DFT results

NiAgAl (I4mm) by PET-OMat-S (machine-learned potential) → bulk modulus B 121 GPa
AlNbC2 (P-6m2, no. 187) by r²SCAN → bulk modulus B 228 GPa
Li2ZnCdAs2 (P-4m2, no. 115) by GGA-PBEsol → bulk modulus B 56 GPa
TaMoW2 (P4/mmm, no. 123) by GGA-PBEsol → bulk modulus B 284 GPa
rock-salt TiN (Fm-3m) by GGA-PBEsol → bulk modulus B 300 GPa [lab value: bulk modulus = 277 GPa]
InGaAsP3 (P3m1, no. 156) by PET-OMAD-S (machine-learned potential) → bulk modulus B 62 GPa
boron phosphide (BP) (P63/mmc, no. 194) by GGA-PBEsol → bulk modulus B 167 GPa [lab value: BP (F-43m): bulk modulus = 172 GPa]
RbO3Cl (R3m, no. 160), on the lattice of RbO3Br by r²SCAN → bulk modulus B 17 GPa
YScAl2N4 (R-3m) by GGA-PBEsol → bulk modulus B 214 GPa
AlIn3Sb4 (P-43m, no. 215) by PET-OMAD-S (machine-learned potential) → bulk modulus B 42 GPa
rock-salt CdS (Fm-3m) by GGA-PBEsol → bulk modulus B 84 GPa [lab value: CdS (P63mc): bulk modulus = 64.3 GPa]
half-Heusler LuAuSn by GGA-PBEsol → bulk modulus B 96 GPa